Computed values

BeZnCdS₂Se (P2₁) by DFT-LDA → heat of formation -0.83 eV per atom
ordered BaZn₀.₅Cd₁.₅O₃ (C2) by MACE-MPA-0 (machine-learned potential) → heat of formation -1.71 eV per atom
ordered ZrNbSn₀.₇₅Ge₀.₂₅ (Amm2) by DFT (PBEsol) → heat of formation -0.51 eV per atom
SrAu2Sn2 (P21/m) by DFT-LDA (remark: doubtful: it includes the strain energy of another functional's geometry) → heat of formation -0.60 eV per atom
TaIrPtNi (Pmmm) by DFT (r2SCAN) → heat of formation -0.59 eV per atom
AlB4N4P (R3m) by PET-OMat-S (machine-learned potential) → heat of formation -0.70 eV per atom
NbWGe₂Si₂ (Cmmm) by DFT (r2SCAN) → heat of formation -0.20 eV per atom
ordered CdSe₀.₄Te₀.₆ (R3m) by DFT (PBEsol) → heat of formation -0.44 eV per atom
ordered Ag₂PbSTe₁.₅Se₀.₅ (P1) by DFT (PBEsol) → heat of formation -0.03 eV per atom
Sr₂BeAs₂ (Cmc2₁) by r²SCAN+SOC → heat of formation -1.08 eV per atom
B₂PAs (I4̄2d) by DFT (r2SCAN) → heat of formation -0.30 eV per atom
Ir₂NiGa (P4/mmm) by DFT (PBEsol) → heat of formation -0.18 eV per atom
ordered Mg₀.₄Cd₀.₄Hg₀.₂Se (Imm2) by hybrid DFT (HSE06) → heat of formation -0.93 eV per atom
SnPbSeTe (C2) by hybrid DFT (HSE06) → heat of formation -0.41 eV per atom
La₃Y₃MgIn₂Al₃ (Imm2) by vdW-DF3-opt1 (remark: doubtful: it includes the strain energy of another functional's geometry) → heat of formation -0.39 eV per atom
cubic perovskite BaNbO₃ by DFT-LDA → heat of formation -3.27 eV per atom
VZnGa2 (P4/mmm) by DFT (r2SCAN) → heat of formation -0.12 eV per atom
VWN₂ (Pmm2) by DFT-LDA → heat of formation -1.13 eV per atom
Po₃TeSe₈ (P2/m) by vdW-DF2 → heat of formation -0.04 eV per atom
Ba₂CrNbS₆ (Fm3̄m) by DFT (PBEsol) (remark: not the ground state) → heat of formation -1.38 eV per atom
ordered In₀.₂Ga₀.₈P (Imm2) by r²SCAN+D3(BJ)-ATM → heat of formation -0.48 eV per atom
BaPb₃S₄ (Cmmm) by DFT (PBEsol) → heat of formation -0.95 eV per atom
C₃Si₇ (R3m) by DFT (PBEsol) → heat of formation 0.26 eV per atom
AlZn3 (R-3m) by r²SCAN+D3(BJ) → heat of formation 0.04 eV per atom